First-principles data

Compound  Space group  Case  Functional  Result
Nb₂VMo  F4̄3m  (110) face, film thickness 6.7 Å  DFT (PBEsol)  density of states within about 0.2 eV of the Fermi level 1.193 states/eV per atom
Ti₃NbC₂N₂  R3m  (112̄0) face, film thickness 7.6 Å  HSE06 hybrid DFT  density of states within about 0.2 eV of the Fermi level 0.284 states/eV per atom
FeNiZn₂  P4/mmm  -  DFT (PBEsol)  density of states within about 0.2 eV of the Fermi level 0.535 states/eV per atom; mean Fermi velocity 4.218 10⁵ m/s; spin polarisation near the Fermi level -39.00 %; shear modulus (Hill average) 70.42 GPa; Young's modulus (Hill average) 184.6 GPa; elastic constant C11 280.1 GPa
MgHfZrPd  P4mm  (110) face, film thickness 6.9 Å  DFT (PBEsol)  density of states within about 0.2 eV of the Fermi level 0.999 states/eV per atom
Zr₄N₃  I4/mmm  (100) face, film thickness 4.5 Å  DFT-LDA  density of states within about 0.2 eV of the Fermi level 0.394 states/eV per atom
ScZrRuFe  F-43m  (110) surface, 4.5 Å film  HSE03  density of states within about 0.2 eV of the Fermi level 0.629 states/eV per atom; spin polarisation near the Fermi level -19.75 %; largest spin moment on one atom 2.958 μB
AuBiAs  P2₁3  (001) face, film thickness 9.8 Å  PBEsol+D3(BJ)  density of states within about 0.2 eV of the Fermi level 0.326 states/eV per atom
B20 PdGa  -  (001) face, film thickness 12.2 Å  N12  density of states within about 0.2 eV of the Fermi level 0.285 states/eV per atom
Zr₂TaGe₂  P4/mbm  (101) face, film thickness 9.9 Å  HISS  density of states within about 0.2 eV of the Fermi level 0.413 states/eV per atom
MoCo₃  Pmmn  (100) face, film thickness 6.0 Å  DFT (PBEsol)  density of states within about 0.2 eV of the Fermi level 1.011 states/eV per atom; spin polarisation near the Fermi level -43.23 %; largest spin moment on one atom 0.970 μB
Nb5Cr4Al  P4/mmm  -  HSE06 hybrid DFT  density of states within about 0.2 eV of the Fermi level 0.553 states/eV per atom
MnCoS2  P-4m2  sheet, 1 layer  DFT-LDA  density of states within about 0.2 eV of the Fermi level 0.675 states/eV per atom